We ran SevenNet-l3i5 (machine-learned potential) on Pd3Ni3GeSi2 (space group P-6, hexagonal) (+1.5% (0001) biaxial strain) and found that its average volume per atom is 13.2 Å^3/atom.

When AuGaS2 (space group P-6m2, hexagonal) is calculated with PBE+D3(BJ) (remark: doubtful), the average volume per atom is 23.1 Å^3/atom.